* PtCoTi2 in No. 10: DFT-r2SCAN shear modulus 61.9 GPa, Young's modulus 166 GPa, Poisson ratio 0.34, density 10.1 g/cm³, hydrostatic bulk modulus 168 GPa, universal anisotropy index 0.30
* Cr4Bi3YO12 in No. 6: r2SCAN+U shear modulus 91.9 GPa, Young's modulus 238 GPa, Poisson ratio 0.30, density 8.06 g/cm³, hydrostatic bulk modulus 194 GPa, universal anisotropy index 0.14